rev-vdW-DF2//r2SCAN+rVV10 run on bare β-Mo2N(001), reaction MoO2Cl2 → MoO2Cl* + Cl*, 1.44 nm² supercell (remark: r2SCAN+rVV10 missed its lab check on barriers; its electronic state is in doubt; r2SCAN+rVV10's magnetism here may be an artefact; the slab has a lower form) finished: activation energy Ea referenced to the adsorbed state = 0.39 eV, ΔE‡ relative to the separated reactants = -4.75 eV